Compound, Symmetry, System, Functional, Remark, Result
bare Pt(111), -, "reaction MoCp2H2 → MoH2(C5H5)* + C5H5* (MoCp2H2 = bis(cyclopentadienyl)dihydridomolybdenum), 1.07 nm² cell, gas at 10 Pa", transition-state theory on r2SCAN+rVV10, this method missed its lab check on sticking probabilities; a higher saddle may lie on the way; its electronic state is in doubt; the path was followed in a higher electronic state, common logarithm of the rate coefficient for the reverse process (per second) at 250 °C 2.8; log10 γ (γ = reaction probability per collision) at 250 °C 0.0
bare Pnma-NiSi(010) (shortest cell edge along b), -, "C atom (in C2H5S; bonded to 2 H, C and S) of reacted EtSH (split into C2H5S (on Si) and H (on Si)), θ = 0.89 nm⁻²", r2SCAN ΔSCF on r2SCAN+rVV10 geometries, "its lab check passed, but had no case like this; the thin slab distorts; the surface is metastable, as it has a lower form; other products may be lower", "C 1s binding energy (referenced to the Fermi level, calibrated to one measured line) 285.01 eV"
"ZnO:Hf (P63mc, [Hf] = 2.6×10²¹ cm⁻³, 6.25% of Zn sites)", -, "periodic dopants in the neutral charge state, lattice vectors of the r2SCAN-relaxed undoped host, spin-orbit effects omitted", r²SCAN, not checked against measurements, number of free electrons per dopant atom 2
N vacancy near the interface of a Si3N4 layer on the polar faces of Al0.25Ga0.75N, -, "interface 2, Al0.25Ga0.75N (000-1) (N face)/amorphous Si3N4, d = 5.3 Å into the Si3N4, site bonded to 3 Si atoms, Fermi level at the VBM of Al0.25Ga0.75N, against N2 molecules", HISS, one site in one model; includes a wider rearrangement of the stack; not checked against measurements, formation energy of the +2 charge state -4.41 eV; formation energy of the +1 charge state -2.12 eV
gas-phase reaction SiH4 + H2O → SiH3(OH) + H2, -, -, ωB97M(2)//PBE0-D3(BJ), not checked against measurements; the barrier from the reactants' complex may be much higher, one-step activation enthalpy at 298 K relative to the separated reactants 161.3 kJ mol⁻¹
Al substituting for W at the (211) twin boundary in C11b WSi2, -, "most stable site, one solute atom per 0.85 nm²", r²SCAN, -, shortest Al-Si distance from the solute 2.56 Å; shortest Al-W distance from the solute 2.92 Å; Bader charge of solute Al 1.87 e; site volume of the Al solute from Voronoi tessellation 15.7 Å^3
the gas-phase dissociative ionization e⁻ + Co(SiH3) → Co⁺ + SiH3 + 2 e⁻, -, -, ωB97M-V//ωB97X-D3(BJ), not checked against measurements, thermochemical threshold at 0 K 9.92 eV
CCC* + C* formation from the star isomer of C4* on the Al-terminated (100) surface of RuAl, -, star-C4: three bare carbon atoms around a fourth, harmonic transition-state theory on optB88-vdW//rev-vdW-DF2, the same calculation in rev-vdW-DF2 missed its lab check on barriers, "log10 k_f(200 °C) in s⁻¹ 9.7; log10 k_f(300 °C) in s⁻¹ 10.4; log10 k_f(400 °C) in s⁻¹ 10.8; log10 of the reverse rate constant in s⁻¹ at 300 °C, per site at unit coverages -2.9"
β-Si3N4, P63/m, "B on Si's site next to C on Si's site, charge +1, spin 1, about Cs symmetry, nucleus: C with 3 N at 1.37 to 1.39 Å, part of the defect, 2.85 Å from the atom with the most spin", r2SCAN on HSE06 geometries, -, net spin within the atom's Voronoi cell 0.003 electrons
diamond cubic Si, -, "indium-vacancy complex, charge 0, spin 1/2, about C2h symmetry, nucleus: Si with 4 Si at 2.35 to 2.36 Å, 3.91 Å from the atom with the most spin, mean of 4 alike", PBEsol on HSE06 geometries, sensitive to the k-mesh; the isotropic part lacks core polarization, ²⁹Si a_iso -6.31 MHz; anisotropic ²⁹Si hyperfine constant b (A∥ = a + 2b) -2.51 MHz
gas-phase reaction [Ca(acac)2]2 → 2 Ca(acac)2, -, acac: acetylacetonato, PBE0-D3(BJ), not checked against measurements, Δ_dissH(298 K) 163.7 kJ mol⁻¹; reaction entropy at a temperature of 298 K and a pressure of 1 bar 186 J/(mol K)
CpTiCl3* + AlH2* → CpTiCl2* + AlH2Cl* on the Al-terminated Al3Ti(110) surface, -, -, harmonic transition-state theory on rev-vdW-DF2, "this method missed its lab check on barriers; only an estimate, as no saddle converged", "log10 of the forward reaction rate per site in s⁻¹ at unit coverages and 200 °C 7.1; log10 of the forward reaction rate per site in s⁻¹ at unit coverages and 300 °C 7.8; log10 of the forward reaction rate per site in s⁻¹ at unit coverages and 400 °C 8.3; log10 of the reverse rate constant in s⁻¹ at 300 °C, per site at unit coverages -1.0"
W, Im-3m, "free-standing 0.48 nm thick (100) film, 3 atomic layers, 300 K, current along [001]", r²SCAN, "not checked against measurements; magnetic here, unlike the bulk, perhaps spuriously; functionals differ widely on its moments", ballistic electrical conductance per unit transverse length 7.97 G₀/nm; specific ballistic conductance G_b/A 1.30 ×10¹⁵ S/m²; specific ballistic conductance (G/A) divided by its bulk value 1.48; σ/σ_bulk (same constant τ) 1.11; percentage of ballistic conductance carried by majority-spin electrons 72 %
Cl substituting for Si at the (112)[1-10] Σ3 symmetric tilt grain boundary in fluorite-type CoSi2, -, area per solute atom of 1.04 nm², r²SCAN, not checked against measurements; the fracture surfaces are metastable, "ΔW_sep per solute atom (Rice-Wang), as-cleaved solute site, negative for embrittlement -2.56 eV; solute-induced change in work of separation, without solute migration to a more stable surface site -0.40 J/m²; FS segregation energy of the solute from a substitutional site in bulk CoSi2, solute remaining at the site exposed by cleavage (negative = bound) -3.74 eV"
amorphous InGaZnO_x (In/Ga/Zn molar ratio 3/1/1), -, "O atom (bonded to 2 In and 2 Zn; 3.83 Å from the defect) at interstitial H (charge +1; as a hydroxyl; nearest metals In at 2.5 Å, Zn at 2.6 Å, In at 2.8 Å, In at 2.8 Å and Zn at 2.8 Å)", HSE06 on r2SCAN geometries, such values missed their lab check; a learned potential made the glass; includes a lasting rearrangement of the glass, ¹⁷O quadrupole coupling constant (C_Q) 2.88 MHz
"fluorinated monoclinic ZrO2(001) with 7.5 bridging F/nm², after adsorption of 7.5 HF/nm²", -, surface unit cell of 1.07 nm², RPBE//r2SCAN+rVV10, "a rebuilt layer, which a real surface needn't reach", "E_vac(modified) − E_vac(unmodified), each relative to the potential deep in the slab -0.19 eV"
a-Ga2O3, -, "reaction Ga-O + H2O → Ga-OH + H-O of one molecule with one Ga-O bond, TS for attack on Ga at one typical site: 1.84 Å bond, Ga with 4 O neighbors, leaving O with 3 Ga neighbors, angles to the bond 114° and 114°", r2SCAN+rVV10, a learned potential made the glass; other bonds change too; the attacked bond doesn't fully break, net atomic charge on the attacked Ga (Bader) 1.96 e; q_Bader(leaving O) -1.29 e; Bader charge of the oxygen from the molecule -1.33 e; Bader charge on the transferred H atom 0.61 e
regular Al-O bonding site near the all-amorphous interface of Al2O3 on SiO2, -, "0.6 Å into the amorphous Al2O3 from interface 1, total charge 0, reaction: Al-O + H2O → Al-OH + H-O", r2SCAN+rVV10, "one path at one site in one model; the bonds that change differ from those named; an end point may not be fully relaxed; more than one step, with one saddle converged; not checked against measurements", E_TS relative to neutral site + H2O(g) -0.25 eV
a parallel bilayer of MoSe2 on WSe2 in AbA CaC stacking, -, "sites lettered from the bottom, anions in capitals, strained to a common lattice", LDA, not checked against measurements, "ΔE relative to AbA BcB stacking 1.74 meV per unit cell; interlayer spacing d (between the facing atomic planes) 3.063 Å; out-of-plane potential difference (top minus bottom, in vacuum) 22.8 mV; rigid-layer shear mode frequency 18.0 1/cm; wavenumber of the rigid-layer breathing mode 27.9 1/cm"
bare Ir(111), -, "surface Ir atom (bonded to 9 Ir, and to Mo of the adsorbate; level with the adsorbate-free surface's top heavy atom; one of 2 alike) beside reacted Mo(CO)6 (split into C4MoO4 (on Ir) and 2 × CO (on Ir)), coverage 0.98 per nm²", PBEsol ΔSCF on r2SCAN+rVV10 geometries, "its lab check passed, but had no case like this; other products may be lower", "Ir 4f7/2 binding energy (referenced to the Fermi level, calibrated to one measured line) 60.40 eV; Ir 4f7/2 core-level shift with respect to the substrate line -0.41 eV"
"single Sb atom on free-standing ML h-BN with an B-rich 5-7 tilt grain boundary (B-B bonds, misorientation 21.8°)", -, at the top of the penetration barrier, r2SCAN+rVV10, -, energy cost of deforming the sheet 10.82 eV
amorphous InGaZnO4 with 6.9 OH per nm², -, "surface Zn atom (bonded to 3 O, and to N of the adsorbate; 1.2 Å below the adsorbate-free surface's top heavy atom) beside intact adsorbed pyridine, coverage 0.86 per nm²", HSE06 ΔSCF on r2SCAN+rVV10 geometries, "its lab check passed, but had no case like this; one small patch, and a learned potential made the glass; the surface is metastable, as it has a lower form; its calibration, in a metal, may not carry over; a bond of the surface opens", "E_B(Zn 2p3/2) (adsorbate-free surface E_vac = 0, calibrated to one experimental line) 1025.99 eV"
α-GaN, -, "silicon incorporated on the gallium sublattice adjacent to a vacant gallium site, charge 0, spin 1, about C1 symmetry, nucleus: Ga with 4 N at 1.93 to 1.95 Å, 3.89 Å from the atom with the most spin", DD-PBE0 on HSE06 geometries, the ground state is unsure; the isotropic part lacks core polarization, "isotropic hf interaction constant a of ⁶⁹Ga -46.0 MHz; b(⁶⁹Ga) (axial hf term, A∥ = a + 2b) 1.75 MHz"
bare Cu(111), -, "reaction Hf(NMe2)4 → C8H23HfN4* + H* (by C-H scission; Hf(NMe2)4 = tetrakis(dimethylamido)hafnium) at a full inhibitor layer of CF3COOH (bound by CF3COOH → C2O2F3* + ½ H2; 6.1 per nm²), 1.48 nm² cell", optB88-vdW//r2SCAN+rVV10, "not checked against measurements; a higher saddle may lie on the way; a surface atom is drawn up, over an unknown barrier; an unconfirmed saddle; the adsorbed precursor is ionized, so this holds only at about one per cell; the inhibitors move aside, over an unknown barrier", surface reaction barrier starting from the adsorbed state 3.04 eV